AcPtAl2Ge (I4mm, No. 107) by DFT (r2SCAN) -> electric field gradient V_zz at Pt -1.40 ×10²¹ V/m², quadrupole asymmetry parameter for platinum 0.00
RhPtGa (Pnma, No. 62) by DFT (r2SCAN) -> electric field gradient V_zz at Pt 6.54 ×10²¹ V/m², quadrupole asymmetry parameter for platinum 0.54
Ba2AuF6 (Cmce) by DFT (r2SCAN) -> electric field gradient V_zz at Au 5.84 ×10²¹ V/m², quadrupole asymmetry parameter for gold 0.57
Y2Pt4Ga5 (Fmmm, No. 69) by DFT (r2SCAN) -> electric field gradient V_zz at Pt -8.37 ×10²¹ V/m², quadrupole asymmetry parameter for platinum 0.17
Ba8PdIn2 (C2/m) by DFT (r2SCAN) -> electric field gradient V_zz at Pd -0.88 ×10²¹ V/m², quadrupole asymmetry parameter for palladium 0.28, magnitude of C_Q(Pd) 14.1 MHz, highest ν_NQR(Pd) 4.16 MHz, electric field gradient V_zz at In 5.74 ×10²¹ V/m², quadrupole asymmetry parameter for indium 0.99
Sr4RhBi (C2/c, No. 15) by DFT (r2SCAN) -> electric field gradient V_zz at Rh -7.29 ×10²¹ V/m², quadrupole asymmetry parameter for rhodium 0.77, electric field gradient V_zz at Bi 17.7 ×10²¹ V/m², quadrupole asymmetry parameter for bismuth 0.25, magnitude of C_Q(Bi) 181 MHz, highest ν_NQR(Bi) 30.0 MHz
Ba3Pd3Au2 (Cmcm) by DFT (r2SCAN) -> electric field gradient V_zz at Au 31.5 ×10²¹ V/m², quadrupole asymmetry parameter for gold 0.12, magnitude of C_Q(Au) 416 MHz, highest ν_NQR(Au) 209 MHz
Pt4Cu4Au5 (I4/m, No. 87) by DFT (r2SCAN) -> electric field gradient V_zz at Pt 4.68 ×10²¹ V/m², quadrupole asymmetry parameter for platinum 0.12
Mn2Au (I4/mmm, No. 139) by DFT (r2SCAN) -> electric field gradient V_zz at Au -22.1 ×10²¹ V/m², quadrupole asymmetry parameter for gold 0.00
CaAuZn2Sn (I4mm, No. 107) by DFT (r2SCAN) -> electric field gradient V_zz at Au -8.16 ×10²¹ V/m², quadrupole asymmetry parameter for gold 0.00
MgPt2B (P6_222, No. 180) by DFT (r2SCAN) -> electric field gradient V_zz at Pt 18.0 ×10²¹ V/m², quadrupole asymmetry parameter for platinum 0.79
LaIr2P2 (I4/mmm) by DFT (r2SCAN) -> electric field gradient V_zz at Ir 5.71 ×10²¹ V/m², quadrupole asymmetry parameter for iridium 0.00
KAu2F7 (C2/c, No. 15) by DFT (r2SCAN) -> electric field gradient V_zz at Au -24.0 ×10²¹ V/m², quadrupole asymmetry parameter for gold 0.69
Ba3Au2Al9 (Immm, No. 71) by DFT (r2SCAN) -> electric field gradient V_zz at Au 16.8 ×10²¹ V/m², quadrupole asymmetry parameter for gold 0.26, magnitude of C_Q(Au) 222 MHz, highest ν_NQR(Au) 112 MHz
Au2Se (P4/nmm) by r2SCAN+rVV10 -> electric field gradient V_zz at Au -27.1 ×10²¹ V/m², quadrupole asymmetry parameter for gold 0.84, magnitude of C_Q(Au) 359 MHz, highest ν_NQR(Au) 199 MHz
HgInBr (P4/nmm, No. 129) by r2SCAN+rVV10 -> electric field gradient V_zz at Hg 11.2 ×10²¹ V/m², quadrupole asymmetry parameter for mercury 0.00, magnitude of C_Q(Hg) 105 MHz, highest ν_NQR(Hg) 52.4 MHz
Pd3AgAu4 (I4/mmm, No. 139) by DFT (r2SCAN) -> electric field gradient V_zz at Au -3.04 ×10²¹ V/m², quadrupole asymmetry parameter for gold 0.89, magnitude of C_Q(Au) 40.3 MHz, highest ν_NQR(Au) 22.6 MHz
Sm3Os4Ge13 (Pm-3n, No. 223) by DFT (r2SCAN) -> electric field gradient V_zz at Os 4.81 ×10²¹ V/m², quadrupole asymmetry parameter for osmium 0.00, magnitude of C_Q(Os) 100 MHz, highest ν_NQR(Os) 50.1 MHz
Cr2Co3Ir3 (P-6m2, No. 187) by DFT (r2SCAN) -> electric field gradient V_zz at Ir -10.8 ×10²¹ V/m², quadrupole asymmetry parameter for iridium 0.07
LaCo2Zn9 (I4_1/amd, No. 141) by DFT (r2SCAN) -> electric field gradient V_zz at La 1.10 ×10²¹ V/m², quadrupole asymmetry parameter for lanthanum 0.00, magnitude of C_Q(La) 5.50 MHz, highest ν_NQR(La) 1.18 MHz, electric field gradient V_zz at Co 5.78 ×10²¹ V/m², quadrupole asymmetry parameter for cobalt 0.43
Sc2PtGa8 (P4/mmm, No. 123) by DFT (r2SCAN) -> electric field gradient V_zz at Pt 5.40 ×10²¹ V/m², quadrupole asymmetry parameter for platinum 0.00
CsAuP (Cmce, No. 64) by r2SCAN+rVV10 -> electric field gradient V_zz at Au -71.1 ×10²¹ V/m², quadrupole asymmetry parameter for gold 0.26
CaRhIrSn2 (P4/nmm, No. 129) by DFT (r2SCAN) -> electric field gradient V_zz at Ir -7.75 ×10²¹ V/m², quadrupole asymmetry parameter for iridium 0.00, magnitude of C_Q(Ir) 153 MHz, highest ν_NQR(Ir) 76.4 MHz
Y3RhIr2In2Sn (Amm2) by DFT (r2SCAN) -> electric field gradient V_zz at Sn 0.70 ×10²¹ V/m², quadrupole asymmetry parameter for tin 0.50